Simulation summary

| Formula | Symmetry | System | Functional | Remark | Result |
|---|---|---|---|---|---|
| oxygen vacancy occupied by one hydrogen atom in low-density amorphous InGaZnO4 (ρ = 5.53 g/cm³) | - | two H–In bonds (1.88 Å, 1.92 Å), first O neighbour of H at 2.74 Å, defect in the +1 charge state | r²SCAN | a learned potential made the glass; this method's wavenumbers just missed their lab check | highest harmonic wavenumber of H 1381 cm-1; Bader charge of H -0.43 e |
| H-terminated Si(100)-(2×1) (one H per dimer atom) | - | C atom (in CH3O2; bonded to 2 H and 2 O) of reacted HCOOH (turned into CH3O2 (with H from the slab, on Si)), adsorbed at an areal density of 0.85/nm² | HSE06 ΔSCF on r2SCAN+rVV10 geometries | other products may be lower | core-level C 1s binding energy (from the vacuum level of the adsorbate-free surface, calibrated to one measured line) 292.64 eV |
| an isolated pair of neutral Ne and Hf atoms | - | lowest electronic state found, relative to the separate atoms | scalar-relativistic ωB97M-V | not checked against measurements; lacks spin-orbit coupling, which matters here | interaction energy (0.8 Å apart) 191.8 eV; interaction energy (0.9 Å apart) 118.7 eV; interaction energy (1 Å apart) 76.07 eV; interaction energy (1.1 Å apart) 49.42 eV; interaction energy (1.2 Å apart) 32.11 eV; interaction energy (1.3 Å apart) 20.79 eV |
| H_fcc/Ru(0001) at θ_H = 1 | - | C atom (in C6H18N3Sn; bonded to 3 H and N; one of 6 alike) of reacted Sn(NMe2)4 (split into C6H18N3Sn (on Ru) and C2H7N (with H from the slab, with no bond to the surface)), adsorbed at an areal density of 0.99/nm² | PBEsol ΔSCF on r2SCAN+rVV10 geometries | not checked against measurements; other products may be lower; the hole is probably overscreened in this small cell; a charge-transfer final state, so the main line may lie higher | core-level C 1s binding-energy shift (relative to C bonded to 3 H and N in gaseous Sn(NMe2)4, after adding the adsorbate-free surface's work function) -0.52 eV |
| the reaction SiClI2* → SiI2* + Cl* on Si-terminated tetragonal MoSi2(112) | - | - | harmonic transition-state theory on RPBE//rev-vdW-DF2 | a pose with a barely broken bond is lower; the saddle is mainly another motion than the bond's breaking | log10 of the backward rate constant in s⁻¹ (300 °C, per site at unit coverages) 5.1 |
| Zr3Cu4Si2 | P-62m, no. 189 | r²SCAN geometry | LAK | - | product ρλ of resistivity and mean free path (constant mean free path, along a) 31.6 ×10⁻¹⁶ Ω m²; product ρλ of resistivity and mean free path (constant mean free path, along c) 28.1 ×10⁻¹⁶ Ω m²; product ρλ of resistivity and mean free path (constant mean free path, from the conductivity's mean over directions) 30.4 ×10⁻¹⁶ Ω m² |
| gas-phase ion-pair formation e⁻ + Au(PMe3) → Au⁻ + PMe3⁺ + e⁻ | - | - | ωB97M-V//ωB97X-D3(BJ) | not checked against measurements | thermochemical threshold energy at 0 K 7.15 eV |
| Al2Sc | Fd-3m, no. 227 | Sc–vacancy pair on the Al sublattice | r²SCAN | not checked against measurements | migration volume 7.2 Å³; Vineyard attempt frequency 2.0 THz; magnitude of the saddle's imaginary frequency 3.7 THz |
| polar orthorhombic (Pca21) ZrO2 with La on 6.25% of the cation sites, compensating vacancies on 1.56% of the O sites and uncompensated vacancies on 1.56% of the O sites | - | stress-free, one quasi-random Zr30La2O62 cell | GGA-PBEsol | not checked against measurements; the gap is narrow, which makes responses unsure | mean static permittivity (at fixed strain) 29.5; mean optical permittivity 6.68; static permittivity along the long axis a (at fixed strain) 24.7; static permittivity along b (at fixed strain) 31.9; static permittivity along the polar axis c (at fixed strain) 31.9 |
| isolated neutral Na–Al atom pair | - | lowest-energy state found, classical scattering from the repulsive branch, as a function of c.m. collision energy | scalar-relativistic PBE0 | not checked against measurements | momentum-transfer cross section (at 100 eV) 2.31 Å²; momentum-transfer cross section (at 300 eV) 1.31 Å²; momentum-transfer cross section (at 1000 eV) 0.529 Å²; momentum-transfer cross section (at 3000 eV) 0.210 Å² |
| α-cristobalite SiO2(101) with 4.9 Q³ silanols/nm² | - | surface O atom (bonded to Si, and to Al of the adsorbate; 0.3 Å below the adsorbate-free surface's top heavy atom) beside the adsorbed product of the step O-AlMe(OiPr)* + O3 → O-Al(OiPr)(CH2-OOOH)* (earlier: AlMe2(OiPr) monomer binds at O-H and loses Me as CH4), adsorbed at an areal density of 0.61/nm² | HSE06 ΔSCF on r2SCAN+rVV10 geometries | its lab check passed, but had no case like this; the product may have lower forms | core-level O 1s binding energy (from the vacuum level of the adsorbate-free surface, calibrated to one measured line) 536.89 eV; core-level O 1s binding-energy shift (relative to the substrate's own line) -1.06 eV |
| β-ZrF4(100) with one additional formula unit of ZrF4 | - | reaction Zr(hfac)* + F* + Hhfac(g) → Zr(hfac)2* + HF(g) at the added Zr atom (originally bonded to 6 F), periodic surface cell, 1.54 nm² in area | RPBE//r2SCAN+rVV10 | not checked against measurements | reaction energy of the ligand's uptake 0.69 eV |
| AlN | - | O_N–S_N center, charge state 0 | r²SCAN | such values missed their lab check | initial-state N 1s binding-energy shift from the perfect crystal (mean over 2 atoms 2.7 Å from the defect's centre) -0.04 eV; initial-state N 1s binding-energy shift from the perfect crystal (one atom 2.9 Å from the defect's centre) -0.18 eV; initial-state N 1s binding-energy shift from the perfect crystal (one atom 3.4 Å from the defect's centre) -0.15 eV; initial-state N 1s binding-energy shift from the perfect crystal (one atom 4.1 Å from the defect's centre) 0.11 eV; initial-state N 1s binding-energy shift from the perfect crystal (one atom 4.5 Å from the defect's centre) -0.41 eV; initial-state N 1s binding-energy shift from the perfect crystal (one atom 4.6 Å from the defect's centre) -0.48 eV |
| rutile-phase TiO2 with 1 substitutional Hf on the Ti sublattice per 8-formula-unit supercell | - | P1 phase, epitaxially strained in the (110) plane to match RuO2 | LDA | not checked against measurements; for one orientation of the dopants | strain energy relative to the stress-free cell 80.2 meV per formula unit; mean in-plane stress (positive if tensile) 1.0 GPa; strain imposed on the film's plane through the basal lattice constant (positive if tensile) -3.41 %; strain imposed on the film's plane through lattice constant c (positive if tensile) 4.12 % |
| pristine Cu(111) | - | reaction HfCp2Cl2 → Hf(C5H5)2Cl* + Cl* (HfCp2Cl2 = dichlorobis(cyclopentadienyl)hafnium) at a full inhibitor layer of acetic acid (bound by AcOH → C2H3O2* + ½ H2; 6.7 per nm²), less one molecule per cell,, 1.48 nm² of surface per supercell | r2SCAN+rVV10 | not checked against measurements; the inhibitors move aside, over an unknown barrier | transition-state energy (relative to the separated reactants) 0.94 eV; activation barrier (from the adsorbed state) 1.62 eV; shift of the transition-state energy by the inhibitor (inhibited less uninhibited surface, each at its best site) 1.65 eV |
| 5-atom Ir cluster on the β-Si3N4(10-10) surface terminated by 4.5 NH2 and 4.5 NH per nm² | - | unreacted with the surface | r2SCAN+rVV10 | this method missed its lab check; may include a change of the surface itself; rests on an intact structure that is metastable against reacting with the surface; the flat form isn't level | energy of the heaped or upright form less the flat-lying form -0.53 eV |
| slab model of the orthorhombic Pca21 Hf0.5Zr0.5O2 (111) surface (free-standing, 8 cation layers) | - | P ∥ c, alt. Hf/Zr planes, O swapped for 2 F on both sides, 4× per side per 45 Å² | r2SCAN+rVV10 | not checked against measurements | spacing between cation layers 7 and 8 (counted from the polarization's positive face) 3.076 Å |
| amorphous 2:1:3 indium-gallium-zinc oxide | - | Zn atom (neighbours O at 1.89, 1.94 and 1.96 Å; nearest metal In at 2.97 Å; 1.82 Å from the defect) at an O vacancy (charge +1; the missing O was bonded to 2 In and 2 Zn; nearest metals In at 1.8 Å, Zn at 1.8 Å, Zn at 2.4 Å, In at 2.4 Å and Zn at 3.7 Å) | LAK on r2SCAN geometries | a learned potential made the glass; it may ionize in a larger cell; this form is never the stable one in HSE06 | net s spin on the atom (in its PAW sphere) 0.015 electrons; net p spin on the atom (in its PAW sphere) 0.033 electrons; net d spin on the atom (in its PAW sphere) 0.018 electrons |
| otherwise H-terminated Ge(110) | - | reaction PH2C(CH3)3(g) → PHC(CH3)3* + H* (dissociative adsorption) at two bonded surface atoms (bare Ge and bare Ge), slab model with a 1.36 nm² lateral cell | rev-vdW-DF2//r2SCAN+rVV10 | r2SCAN+rVV10 missed its lab check on barriers | activation barrier (from the adsorbed state) 1.02 eV; transition-state energy (relative to the separated reactants) -0.10 eV; reverse barrier 0.95 eV |
| the gas-phase dissociation BCl3(thf)⁺ → BCl3⁺ + THF | - | thf: tetrahydrofuran | ωB97M-V//ωB97X-D3(BJ) | not checked against measurements | dissociation energy at 0 K 2.57 eV |
| LaNi2Si2 | I4/mmm | r2SCAN structure | LAK + Boltzmann transport with a constant mean free path | the same calculation in r2SCAN missed its lab check | apparent carrier density from the size of the mean Hall coefficient at 295 K 8.29 ×10²² cm⁻³; Hall mobility at 295 K per nm of mean free path 0.656 cm²/(V s) |
| gaseous POCl | - | name: chlorooxophosphorus | binary-encounter-Bethe (BEB) theory on Hartree-Fock orbitals with an ωB97M-V threshold | not checked against measurements | peak total electron-impact ionization cross section 7.01 Å²; electron energy at the peak of the ionization cross section 78 eV |
| Ti(C6H6)* + C6H6* formation from Ti(C6H6)2* on the (210) plane of TiSi with a terminating Si layer (unit cell edges b < c < a) | - | - | RPBE//rev-vdW-DF2 | DFT didn't follow the whole path | activation barrier from the adsorbed reactant 1.05 eV; energy of the transition state relative to the gas-phase reactant 1.15 eV |
| Se-for-Ge substitution in suspended single-layer GeSe with puckered (phosphorene-like) structure | - | - | HSE | such values missed their lab check | transition level above valence band (+2/+1) -0.25 eV; transition level below conduction band (+2/+1) 2.15 eV; transition level relative to the vacuum level (+2/+1) -5.36 eV |